Computed values

Q: What does DFT-PBEsol give for Ru4IrPdGe2 (space group P-4m2)?
A: The mass density is 12.84 g/cc, the mean NN distance is 2.671 angstrom, the a is 3.819 angstrom, the c lattice constant is 7.518 angstrom and the Ru-site bond length averaged over the 12 nearest neighbours is 2.687 angstrom.

Task: estimate the hybrid DFT (HSE06) result for Mg3V2S8 (space group R-3m).
Answer: mass density 2.564 g/cc, mean NN distance 2.201 angstrom, a 6.965 angstrom, c lattice constant 19.94 angstrom and mean distance between the S site and its first-shell neighbors 2.131 angstrom